Simulation summary

In2Ga4Se3Te2S, sheet; PET-OMat-S (machine-learned potential) (remark: doubtful: the cell and its end members may not have kept one structure); mixing energy relative to isostructural In<sub>6</sub>Se<sub>3</sub>Te<sub>2</sub>S and Ga<sub>6</sub>Se<sub>3</sub>Te<sub>2</sub>S sheets 6.882 meV atom⁻¹
In<sub>5</sub>GaSe<sub>3</sub>Te<sub>2</sub>S, 2D sheet; DFT-PBEsol (remark: doubtful: the cell and its end members may not have kept one structure); mixing energy relative to isostructural In<sub>6</sub>Se<sub>3</sub>Te<sub>2</sub>S and Ga<sub>6</sub>Se<sub>3</sub>Te<sub>2</sub>S sheets 1.835 meV atom⁻¹